First-principles data

* orthorhombic Ni5Al3 [Cmmm, No. 65], averaged over orientations, single crystal with fully diffuse surfaces, with the a axis shorter than b: RPBE + a Boltzmann size-effect model (remark: not checked against measurements; its bulk resistivity comes from a calculation that missed its lab check) electrical resistivity at T = 295 K for a square cross-section interconnect line with 5 nm width 42.8 μΩ-cm, electrical resistivity at T = 295 K for a square cross-section interconnect line with 10 nm width 29.0 μΩ-cm, electrical resistivity at T = 295 K for a square cross-section interconnect line with 20 nm width 21.9 μΩ-cm, electrical resistivity at T = 295 K for a square cross-section interconnect line with 50 nm width 17.9 μΩ-cm
* A15 Mo3Sn [Pm-3n, No. 223], (111) top surface, current along [10-1], single crystal with fully diffuse surfaces: r2SCAN + a Boltzmann size-effect model (remark: not checked against measurements; its bulk resistivity comes from a calculation that missed its lab check) electrical resistivity at T = 295 K for a square cross-section interconnect line with 5 nm width 36.1 μΩ-cm, electrical resistivity at T = 295 K for a square cross-section interconnect line with 10 nm width 26.5 μΩ-cm, electrical resistivity at T = 295 K for a square cross-section interconnect line with 20 nm width 21.8 μΩ-cm
* AlB2-type ScB2 [P6/mmm], averaged over orientations, single crystal with fully diffuse surfaces: r2SCAN + a Boltzmann size-effect model (remark: not checked against measurements; its bulk resistivity comes from a calculation that missed its lab check) electrical resistivity at T = 295 K for a square cross-section interconnect line with 5 nm width 29.3 μΩ-cm, electrical resistivity at T = 295 K for a square cross-section interconnect line with 10 nm width 18.8 μΩ-cm, electrical resistivity at T = 295 K for a square cross-section interconnect line with 20 nm width 13.4 μΩ-cm, electrical resistivity at T = 295 K for a square cross-section interconnect line with 50 nm width 10.3 μΩ-cm
* CrB-type ScSi [Cmcm, No. 63], (100) top surface, current in that plane and perpendicular to [001], single crystal with fully diffuse surfaces: r2SCAN + a Boltzmann size-effect model (remark: not checked against measurements; its bulk resistivity comes from a calculation that missed its lab check) electrical resistivity at T = 295 K for a square cross-section interconnect line with 5 nm width 113 μΩ-cm, electrical resistivity at T = 295 K for a square cross-section interconnect line with 10 nm width 69.0 μΩ-cm, electrical resistivity at T = 295 K for a square cross-section interconnect line with 20 nm width 47.9 μΩ-cm
* Al5Mo [R-3c], (10-11) top surface, current along [-12-10], single crystal with fully diffuse surfaces: r2SCAN + a Boltzmann size-effect model (remark: not checked against measurements; its bulk resistivity comes from a calculation that missed its lab check) electrical resistivity at T = 295 K for a square cross-section interconnect line with 5 nm width 69.2 μΩ-cm, electrical resistivity at T = 295 K for a square cross-section interconnect line with 10 nm width 44.8 μΩ-cm, electrical resistivity at T = 295 K for a square cross-section interconnect line with 20 nm width 32.3 μΩ-cm
* orthorhombic W2CoB2 [Immm, No. 71], (100) top surface, current in that plane and perpendicular to [010], single crystal with fully diffuse surfaces: r2SCAN + a Boltzmann size-effect model (remark: not checked against measurements; its bulk resistivity comes from a calculation that missed its lab check) electrical resistivity at T = 295 K for a square cross-section interconnect line with 5 nm width 58.8 μΩ-cm, electrical resistivity at T = 295 K for a square cross-section interconnect line with 10 nm width 41.0 μΩ-cm, electrical resistivity at T = 295 K for a square cross-section interconnect line with 20 nm width 32.4 μΩ-cm
* NiAs-type RhTe, averaged over orientations, single crystal with fully diffuse surfaces: PBEsol + a Boltzmann size-effect model (remark: not checked against measurements; its bulk resistivity comes from a calculation that missed its lab check) electrical resistivity at T = 295 K for a square cross-section interconnect line with 5 nm width 41.0 μΩ-cm, electrical resistivity at T = 295 K for a square cross-section interconnect line with 10 nm width 30.7 μΩ-cm, electrical resistivity at T = 295 K for a square cross-section interconnect line with 20 nm width 25.7 μΩ-cm, electrical resistivity at T = 295 K for a square cross-section interconnect line with 50 nm width 22.9 μΩ-cm
* L12 ScRh3, averaged over orientations, single crystal with fully diffuse surfaces: RPBE + a Boltzmann size-effect model (remark: not checked against measurements; its bulk resistivity comes from a calculation that missed its lab check) electrical resistivity at T = 295 K for a square cross-section interconnect line with 5 nm width 31.9 μΩ-cm, electrical resistivity at T = 295 K for a square cross-section interconnect line with 10 nm width 24.0 μΩ-cm, electrical resistivity at T = 295 K for a square cross-section interconnect line with 20 nm width 20.0 μΩ-cm, electrical resistivity at T = 295 K for a square cross-section interconnect line with 50 nm width 17.6 μΩ-cm
* beta′-AgZn, averaged over orientations, single crystal with fully diffuse surfaces: r2SCAN + spin-orbit coupling + a Boltzmann size-effect model (remark: not checked against measurements; its bulk resistivity comes from a calculation that missed its lab check) electrical resistivity at T = 295 K for a square cross-section interconnect line with 5 nm width 21.4 μΩ-cm, electrical resistivity at T = 295 K for a square cross-section interconnect line with 10 nm width 13.4 μΩ-cm, electrical resistivity at T = 295 K for a square cross-section interconnect line with 20 nm width 9.29 μΩ-cm, electrical resistivity at T = 295 K for a square cross-section interconnect line with 50 nm width 6.87 μΩ-cm
* cubic PdIn [Pm-3m, No. 221], averaged over orientations, single crystal with fully diffuse surfaces: PBEsol + a Boltzmann size-effect model (remark: not checked against measurements; its bulk resistivity comes from a calculation that missed its lab check) electrical resistivity at T = 295 K for a square cross-section interconnect line with 5 nm width 29.5 μΩ-cm, electrical resistivity at T = 295 K for a square cross-section interconnect line with 10 nm width 20.6 μΩ-cm, electrical resistivity at T = 295 K for a square cross-section interconnect line with 20 nm width 16.2 μΩ-cm, electrical resistivity at T = 295 K for a square cross-section interconnect line with 50 nm width 13.6 μΩ-cm
* LuPdAl [P-62m], (10-10) top surface, current along [0001], single crystal with fully diffuse surfaces: PBEsol + a Boltzmann size-effect model (remark: not checked against measurements; its bulk resistivity comes from a calculation that missed its lab check; the lattice has imaginary phonons at 295 K in one or more functionals) electrical resistivity at T = 295 K for a square cross-section interconnect line with 5 nm width 22.3 μΩ-cm, electrical resistivity at T = 295 K for a square cross-section interconnect line with 10 nm width 19.5 μΩ-cm, electrical resistivity at T = 295 K for a square cross-section interconnect line with 20 nm width 18.1 μΩ-cm
* RhZn [Pm-3m], averaged over orientations, single crystal with fully diffuse surfaces: RPBE + a Boltzmann size-effect model (remark: not checked against measurements; its bulk resistivity comes from a calculation that missed its lab check) electrical resistivity at T = 295 K for a square cross-section interconnect line with 5 nm width 20.4 μΩ-cm, electrical resistivity at T = 295 K for a square cross-section interconnect line with 10 nm width 13.0 μΩ-cm, electrical resistivity at T = 295 K for a square cross-section interconnect line with 20 nm width 9.25 μΩ-cm, electrical resistivity at T = 295 K for a square cross-section interconnect line with 50 nm width 6.98 μΩ-cm
* cubic Li2PtGa [F-43m, No. 216], averaged over orientations, single crystal with fully diffuse surfaces: PBEsol + a Boltzmann size-effect model (remark: not checked against measurements; its bulk resistivity comes from a calculation that missed its lab check) electrical resistivity at T = 295 K for a square cross-section interconnect line with 5 nm width 24.8 μΩ-cm, electrical resistivity at T = 295 K for a square cross-section interconnect line with 10 nm width 16.4 μΩ-cm, electrical resistivity at T = 295 K for a square cross-section interconnect line with 20 nm width 12.2 μΩ-cm, electrical resistivity at T = 295 K for a square cross-section interconnect line with 50 nm width 9.72 μΩ-cm
* tetragonal CaNiN [P42/mmc, No. 131], (110) top surface, current in that plane and perpendicular to [1-10], single crystal with fully diffuse surfaces: r2SCAN + a Boltzmann size-effect model (remark: not checked against measurements; its bulk resistivity comes from a calculation that missed its lab check) electrical resistivity at T = 295 K for a square cross-section interconnect line with 5 nm width 1350 μΩ-cm, electrical resistivity at T = 295 K for a square cross-section interconnect line with 10 nm width 721 μΩ-cm, electrical resistivity at T = 295 K for a square cross-section interconnect line with 20 nm width 405 μΩ-cm
* hexagonal Ni3Sn [P63/mmc, No. 194], (10-10) top surface, current in that plane and perpendicular to [0001], single crystal with fully diffuse surfaces: r2SCAN + a Boltzmann size-effect model (remark: not checked against measurements; its bulk resistivity comes from a calculation that missed its lab check) electrical resistivity at T = 295 K for a square cross-section interconnect line with 5 nm width 62.6 μΩ-cm, electrical resistivity at T = 295 K for a square cross-section interconnect line with 10 nm width 39.9 μΩ-cm, electrical resistivity at T = 295 K for a square cross-section interconnect line with 20 nm width 28.2 μΩ-cm
* rocksalt ZrN [Fm-3m, No. 225], (001) top surface, current along [110], single crystal with fully diffuse surfaces: r2SCAN + a Boltzmann size-effect model (remark: not checked against measurements; its bulk resistivity comes from a calculation that missed its lab check; the phonons aren't converged) electrical resistivity at T = 295 K for a square cross-section interconnect line with 5 nm width 27.3 μΩ-cm, electrical resistivity at T = 295 K for a square cross-section interconnect line with 10 nm width 20.4 μΩ-cm, electrical resistivity at T = 295 K for a square cross-section interconnect line with 20 nm width 17.1 μΩ-cm
* tetragonal YC2 [I4/mmm, No. 139], (100) top surface, current in that plane and perpendicular to [010], single crystal with fully diffuse surfaces: r2SCAN + a Boltzmann size-effect model (remark: not checked against measurements; its bulk resistivity comes from a calculation that missed its lab check) electrical resistivity at T = 295 K for a square cross-section interconnect line with 5 nm width 22.4 μΩ-cm, electrical resistivity at T = 295 K for a square cross-section interconnect line with 10 nm width 16.0 μΩ-cm, electrical resistivity at T = 295 K for a square cross-section interconnect line with 20 nm width 12.9 μΩ-cm
* tetragonal LuNi2Ge2 [I4/mmm, No. 139], (100) top surface, current along [010], single crystal with fully diffuse surfaces: r2SCAN + a Boltzmann size-effect model (remark: not checked against measurements; its bulk resistivity comes from a calculation that missed its lab check) electrical resistivity at T = 295 K for a square cross-section interconnect line with 5 nm width 58.9 μΩ-cm, electrical resistivity at T = 295 K for a square cross-section interconnect line with 10 nm width 44.6 μΩ-cm, electrical resistivity at T = 295 K for a square cross-section interconnect line with 20 nm width 37.3 μΩ-cm
* fcc Ir [Fm-3m, No. 225], averaged over orientations, single crystal with fully diffuse surfaces: PBEsol + a Boltzmann size-effect model (remark: not checked against measurements) electrical resistivity at T = 295 K for a square cross-section interconnect line with 5 nm width 11.4 μΩ-cm, electrical resistivity at T = 295 K for a square cross-section interconnect line with 10 nm width 7.77 μΩ-cm, electrical resistivity at T = 295 K for a square cross-section interconnect line with 20 nm width 5.93 μΩ-cm, electrical resistivity at T = 295 K for a square cross-section interconnect line with 50 nm width 4.88 μΩ-cm
* hexagonal AlB2 [P6/mmm, No. 191], averaged over orientations, single crystal with fully diffuse surfaces: r2SCAN + a Boltzmann size-effect model (remark: not checked against measurements; its bulk resistivity comes from a calculation that missed its lab check) electrical resistivity at T = 295 K for a square cross-section interconnect line with 5 nm width 23.4 μΩ-cm, electrical resistivity at T = 295 K for a square cross-section interconnect line with 10 nm width 13.7 μΩ-cm, electrical resistivity at T = 295 K for a square cross-section interconnect line with 20 nm width 8.77 μΩ-cm, electrical resistivity at T = 295 K for a square cross-section interconnect line with 50 nm width 5.74 μΩ-cm
* anti-rutile Ti2N, (100) top surface, current along [001], single crystal with fully diffuse surfaces: r2SCAN + a Boltzmann size-effect model (remark: not checked against measurements; its bulk resistivity comes from a calculation that missed its lab check) electrical resistivity at T = 295 K for a square cross-section interconnect line with 5 nm width 21.9 μΩ-cm, electrical resistivity at T = 295 K for a square cross-section interconnect line with 10 nm width 17.3 μΩ-cm, electrical resistivity at T = 295 K for a square cross-section interconnect line with 20 nm width 15.0 μΩ-cm
* MgAl2 [I41/amd], (100) top surface, current along [010], single crystal with fully diffuse surfaces: r2SCAN + a Boltzmann size-effect model (remark: not checked against measurements; its bulk resistivity comes from a calculation that missed its lab check) electrical resistivity at T = 295 K for a square cross-section interconnect line with 5 nm width 18.7 μΩ-cm, electrical resistivity at T = 295 K for a square cross-section interconnect line with 10 nm width 12.1 μΩ-cm, electrical resistivity at T = 295 K for a square cross-section interconnect line with 20 nm width 8.62 μΩ-cm
* rhombohedral Y2Rh3Ge [R-3m, No. 166], averaged over orientations, single crystal with fully diffuse surfaces: PBEsol + a Boltzmann size-effect model (remark: not checked against measurements; its bulk resistivity comes from a calculation that missed its lab check) electrical resistivity at T = 295 K for a square cross-section interconnect line with 5 nm width 65.0 μΩ-cm, electrical resistivity at T = 295 K for a square cross-section interconnect line with 10 nm width 47.7 μΩ-cm, electrical resistivity at T = 295 K for a square cross-section interconnect line with 20 nm width 39.0 μΩ-cm, electrical resistivity at T = 295 K for a square cross-section interconnect line with 50 nm width 34.1 μΩ-cm
* trigonal NiCuSb2 [P-3m1, No. 164], (0001) top surface, current in that plane and perpendicular to [11-20], single crystal with fully diffuse surfaces: r2SCAN + a Boltzmann size-effect model (remark: not checked against measurements; its bulk resistivity comes from a calculation that missed its lab check) electrical resistivity at T = 295 K for a square cross-section interconnect line with 5 nm width 29.1 μΩ-cm, electrical resistivity at T = 295 K for a square cross-section interconnect line with 10 nm width 18.5 μΩ-cm, electrical resistivity at T = 295 K for a square cross-section interconnect line with 20 nm width 13.1 μΩ-cm